[GGA-PBE] GeSnSe₄, two-dimensional crystal, biaxial strain ε_∥ = +1.6% (remark: doubtful: the result may have an error that comes from the set-up or the analysis): m_e* = 0.35 m₀
[r2SCAN meta-GGA] Tl₄Cl₇ (space group R3̄m, #166), 4 GPa: m_e* = 0.37 m₀